DFT results

| Crystal | Space group | System | Method | Remark | Result |
|---|---|---|---|---|---|
| W<sub>2</sub>CrSe<sub>4</sub>Te<sub>2</sub> | P3m1 | neutral missing Cr atom, pure-element reservoirs, 36-atom supercell | mBEEF | doubtful: it includes the strain energy of another functional's geometry | formation enthalpy -0.41 eV |
| 4Hb-TaS<sub>2</sub> | - | Cd-for-Ta substitution (site 2 of 2), 1 of 12 replaced | r2SCAN+SOC | doubtful: it includes the strain energy of another functional's geometry | energy of substitution 3.63 eV |